DFT results

Fe(C$_{11}$H$_{16}$N)$_{2}$ as a crystalline solid, molecular crystal, space group P21212, 2 formula units per primitive cell by rev-vdW-DF2 (remark: this method missed its lab check on differences between like compounds) => zero-point energy change on sublimation -1.9 kJ mol⁻¹
sublimation Hf2(thd)2(OiPr)6(s) → Hf2(thd)2(OiPr)6(g), molecular crystal, space group P-1, 1 formula unit per primitive cell, an ordered model of a disordered crystal by rev-vdW-DF2 (remark: this method missed its lab check on differences between like compounds) => zero-point energy change on sublimation -2.3 kJ mol⁻¹